Computed values

TbTc2Si2 (I4/mmm) was studied in DFT-r2SCAN (remark: 4f moments left out; the magnetic order is undecided), where its maximum local moment m_max equals 0.21 Bohr magnetons, its μ_0M_s equals 0.07 T, its absolute value of the spin polarization at E_F equals 20 % and its energy gain of the FM state over the most stable alternative spin configuration equals 1 meV per magnetic atom.
Gd2Ni (P63/mmc) was studied in DFT-r2SCAN (remark: the magnetic order is undecided), where its maximum local moment m_max equals 7.16 Bohr magnetons, its μ_0M_s equals 2.24 T, its absolute value of the spin polarization at E_F equals 13 % and its energy gain of the FM state over the most stable alternative spin configuration equals 3 meV per magnetic atom.
GdAlSi (I41md) was studied in DFT-r2SCAN, where its maximum local moment m_max equals 7.16 Bohr magnetons, its μ_0M_s equals 0.00 T, its absolute value of the spin polarization at E_F equals 0.0 % and its energy gain of the FM state over the most stable alternative spin configuration equals -31 meV per magnetic atom.
HfCoSn (P-62m) was studied in DFT-r2SCAN, where its maximum local moment m_max equals 1.24 Bohr magnetons, its μ_0M_s equals 0.00 T, its absolute value of the spin polarization at E_F equals 0.0 % and its energy gain of the FM state over the most stable alternative spin configuration equals -73 meV per magnetic atom.